First-principles data

WMo3Se8 (P-6m2), +1% uniaxial strain along [1-100] by HSE06@PBE -> computed band gap 1.16 eV